Calculated properties

formula, symmetry, theory, remark, result, experimental value
Pm8Al3N6, P2/m, r2SCAN meta-GGA, -, heat of formation -1.29 eV atom⁻¹, -
(10-1)-oriented monoclinic SrCaO4 surface, No. 5, r2SCAN+rVV10, -, semilocal ionization energy 4.94 eV; electron affinity (semilocal DFT) 1.39 eV, -
rhombohedral Zr5Y2O13, No. 146, HSE06 hybrid DFT, -, computed minimum direct band gap 5.54 eV; computed Eg^SOC 5.49 eV, -
rhombohedral ScZnCuS3, No. 160, DD-r2SCANH with spin-orbit coupling, -, computed VBM–CBM gap 2.03 eV, -
(0001)-oriented trigonal Sn2Ti4C3 surface, No. 164, r2SCAN meta-GGA, -, electron work function 5.00 eV, -
monoclinic Au5PtPd14Nb7, No. 8, r2SCAN meta-GGA, -, heat of formation -0.34 eV atom⁻¹, -
Be4ZrN4, C2/c, r2SCAN meta-GGA, -, heat of formation -1.28 eV atom⁻¹, -
monoclinic BaCaO4, No. 12, "the study of doping limits (r2SCAN, against HSE06's band edges)", -, n-type doping limit below the conduction band minimum 2.69 eV, -
(01-18)-oriented rhombohedral SnTe3 surface, No. 166, r2SCAN meta-GGA, -, surface formation energy 0.05 J/m^2, -
α-Zn2BaAs2, No. 62, r2SCAN+rVV10, -, shear modulus G 36 GPa; elastic modulus 91 GPa, -
(311)-oriented orthorhombic LuHf2Pt3SnGeBi surface, No. 20, r2SCAN meta-GGA, may be polar, surface formation energy 1.56 J/m^2, -
hexagonal Sr17O18, No. 187, r2SCAN meta-GGA, -, net magnetization 0.00 μ_B/atom, -
orthorhombic SnScS2Br, No. 62, r2SCAN+rVV10, -, density 4.17 g/cc; decomposition energy (negative if stable) 42 meV per atom; E_coh per atom 4.49 eV atom⁻¹, -
(21-30)-oriented hexagonal Sn3Hf5 surface, No. 193, r2SCAN meta-GGA, -, surface formation energy 1.65 J/m^2, -
(001)-oriented tetragonal Nb5C4H surface, No. 87, r2SCAN meta-GGA, -, r2SCAN-calculated hydrogen adsorption energy ΔE_H 0.05 eV; DFT-r2SCAN NH2 adsorption energy -0.62 eV; atomic hydrogen adsorption energy minus NH2 adsorption energy from the r²SCAN meta-GGA 0.67 eV, -
hexagonal BaS, No. 194, HSE06 hybrid DFT, -, computed minimum direct band gap 3.23 eV; computed Eg^SOC 3.06 eV, "BaS (Fm-3m): band gap = 4.0 eV; BaS (NaCl type, Fm-3m): smallest direct gap = 3.94 eV (single crystal, 2 K, direct gap at X point)"